- orthorhombic Zn2Ta (Cmmm), -1.6% uniaxial strain along [001]: PW91 DOS within ~0.2 eV of EF 0.291 states/eV per atom
- NaAg2 (Fd-3m), at 2.5 GPa: DFT-PBE DOS within ~0.2 eV of EF 0.280 states/eV per atom, shear modulus (VRH average) 27.23 GPa, polycrystalline Young's modulus (Hill) 70.95 GPa, second-order elastic constant C11 86.44 GPa, second-order elastic constant C12 46.81 GPa, second-order elastic constant C44 33.68 GPa
- cubic Mg (elemental magnesium) (Fm-3m): DFT (r2SCAN) DOS within ~0.2 eV of EF 0.426 states/eV per atom, Fermi-surface average of vF 11.79 10⁵ m/s, shear modulus (VRH average) 16.41 GPa, polycrystalline Young's modulus (Hill) 43.26 GPa, second-order elastic constant C11 48.28 GPa, second-order elastic constant C12 35.22 GPa; vs measured: Mg (P63/mmc): shear modulus 16.2 GPa; Mg (hcp, P63/mmc): Young's modulus 44.8 GPa
- monoclinic CrMoC2S2 (P2/m): DFT (r2SCAN) DOS within ~0.2 eV of EF 0.447 states/eV per atom
- trigonal Mo2Zr4CN (P-3m1): DFT-PBE DOS within ~0.2 eV of EF 1.091 states/eV per atom
- monoclinic SnZrS2Se2 (Cm), +2.4% biaxial strain in the (100) plane: r2SCAN+rVV10 DOS within ~0.2 eV of EF 0.096 states/eV per atom
- tetragonal ordered W0.5Mo0.5O3 (P4/mmm), at 7.5 GPa: DFT-PBEsol DOS within ~0.2 eV of EF 0.076 states/eV per atom
- cubic Laves phase V2Hf: WC DOS within ~0.2 eV of EF 2.163 states/eV per atom
- ZrGe (Fm-3m): DFT-PBE DOS within ~0.2 eV of EF 0.257 states/eV per atom, Fermi-surface average of vF 4.577 10⁵ m/s, shear modulus (VRH average) 46.41 GPa, polycrystalline Young's modulus (Hill) 122.1 GPa, second-order elastic constant C11 260.0 GPa, second-order elastic constant C12 35.57 GPa
- monoclinic SnTa2S6 (C2/m): rev-vdW-DF2 DOS within ~0.2 eV of EF 0.267 states/eV per atom
- cubic LuTe (lutetium monotelluride) (Fm-3m), on the lattice of LuSe: DFT-PBEsol DOS within ~0.2 eV of EF 0.431 states/eV per atom, Fermi-surface average of vF 9.574 10⁵ m/s
- PtPd5Ge2Si (Pm): DFT-PBE DOS within ~0.2 eV of EF 0.222 states/eV per atom
- delta2-molybdenum mononitride, +1% biaxial strain in the (0001) plane: PBE+rVV10L DOS within ~0.2 eV of EF 0.486 states/eV per atom, Fermi-surface average of vF 6.799 10⁵ m/s, strain energy 3.867 meV per atom, mean in-plane normal stress in the tension-positive convention 6.428 GPa
- PtSSe, sheet: GFN1-xTB (tight binding) DOS within ~0.2 eV of EF 0.328 states/eV per atom
- hexagonal RuMo (P-6m2), -1.2% biaxial strain in the (0001) plane: r2SCAN+SOC DOS within ~0.2 eV of EF 0.782 states/eV per atom, Fermi-surface average of vF 5.578 10⁵ m/s, strain energy 8.415 meV per atom, mean in-plane normal stress in the tension-positive convention -7.938 GPa
- orthorhombic InSb (indium monoantimonide) (Pmmn): DFT-PBE DOS within ~0.2 eV of EF 0.440 states/eV per atom, Fermi-surface average of vF 10.44 10⁵ m/s
- cubic Ni2LaCaC6 (Fm-3m): DFT-PBEsol DOS within ~0.2 eV of EF 0.877 states/eV per atom
- TiTaRu4 (F-43m): revTPSS DOS within ~0.2 eV of EF 1.266 states/eV per atom
- IrAsI, two-dimensional crystal, -1.5% biaxial strain in its plane: DFT (LDA) DOS within ~0.2 eV of EF 0.826 states/eV per atom, strain energy 5.536 meV per atom, mean normal membrane stress (tension positive) -1.367 N/m
- trigonal GeSn2 (P-3m1): DFT-PBE DOS within ~0.2 eV of EF 0.105 states/eV per atom
- monoclinic Al2CoRu (P21), +3% biaxial strain in the (100) plane: revPBE DOS within ~0.2 eV of EF 0.796 states/eV per atom
- CaF2-type cobalt disilicide: revPBE DOS within ~0.2 eV of EF 0.359 states/eV per atom, Fermi-surface average of vF 7.239 10⁵ m/s
- hexagonal Al3Li2La (P6/mmm): DFT-PBE DOS within ~0.2 eV of EF 0.391 states/eV per atom
- trigonal CSi3 (P3m1): DFT (r2SCAN) DOS within ~0.2 eV of EF 0.122 states/eV per atom